First-principles data

formula & symmetry & system & method & result & experiment \\
\hline
pseudocubic cadmium indium selenide & - & - & GGA-PBEsol & a-axis lattice constant 5.774 angstrom; c lattice constant 5.907 angstrom & a = 5.823 Å (298 K, a = c) \\
WMoC$_{2}$ & P$\bar{3}$m1, no. 164 & - & LDA & a-axis lattice constant 2.872 angstrom; c lattice constant 5.656 angstrom & - \\
InGaAl2N4 & P-42m & Pb substituting for In, 1 in 4 & GGA-PBE & a-axis lattice constant 4.626 angstrom; c lattice constant 4.620 angstrom; mean distance between the dopant and its 4 nearest neighbours 2.231 angstrom; relative change in volume per atom 1.757 % & - \\
HfSiS & P4/nmm, no. 129 & Zr dopant on a Hf site, -1% (001) epitaxial strain, dopant fraction 1/8 & GGA-PBEsol & a-axis lattice constant 3.468 angstrom; c lattice constant 8.015 angstrom; mean distance between the dopant and its 9 nearest neighbours 2.708 angstrom; relative change in volume per atom 0.174 % & - \\